First-principles data

formula	space group	system	theory	result
Ag2ZrP2	P-3m1	-	r2SCAN	volume 18 Å³/atom
CsRbSbF<sub>5</sub>	#38	-	HSE06	calculated smallest direct gap 6.183 eV
Y<sub>2</sub>CuAl	#225	-	PET-OMAD-S (machine-learned potential)	shear modulus (Hill average) 30.20 GPa; Young's modulus (Hill average) 78.24 GPa; elastic constant C11 86.71 GPa; elastic constant C12 52.24 GPa; elastic constant C44 43.96 GPa; Poisson's ratio (Hill average) 0.295
Cs4Ca2Te3S	Cm	+1.5% shear strain between [001] and [010]	PBEsol	lowest optical phonon at the zone centre (negative if imaginary) 19.31 cm⁻¹; mean electronic relative permittivity 3.992; long-wavelength refractive index (mean over directions) 1.998
MgHgSe<sub>2</sub>	#31	-	B3PW91	calculated smallest direct gap 1.695 eV
Mg<sub>4</sub>Zn<sub>3</sub>O<sub>7</sub>	#139	(001) in-plane biaxial strain of -3%	SCAN+rVV10	calculated smallest direct gap 3.494 eV
TaNbRu4Ir2	I4/mmm	on the lattice of TaNbRu4Ni2	r2SCAN	density of states within about 0.2 eV of the Fermi level 0.838 states/eV per atom
InGaS<sub>2</sub>	#31	under uniaxial strain of -2.4% in the [010] direction, other dimensions fixed	r2SCAN	mean distance to the nearest neighbour 2.401 Å; shortest distance from S to its first shell of neighbours 2.303 Å; longest distance from S to its first shell of neighbours 2.531 Å